Computed values

With PET-OMat-S (machine-learned potential), we obtain for V substituting for Al in wurtzite AlN (space group P63mc) (1 in 36) a substitution energy of 2.31 eV. Calculations on substitutional Ga on the Au site in tetragonal HfAuAg (space group P4/nmm) (site fraction 1/8) with r²SCAN yield a density of states within about 0.4 eV of the Fermi level of 0.392 states/eV per atom. Calculations on a (110)-oriented slab of Sr$_2$MgAu (~8 Å thick, indexed on the ordered crystal's axes, outermost Au replaced by Cu) with WC (remark: doubtful) yield a density of states within about 0.2 eV of the Fermi level of 0.876 states/eV per atom. With GGA-PBEsol, we obtain for substitutional Sn on the Bi site in a sheet of SiBiTe$_3$ (x_Sn = 16.7%) (remark: doubtful) a net spin moment of the cell of 0.500 μB and a largest spin moment on one atom of 0.076 μB.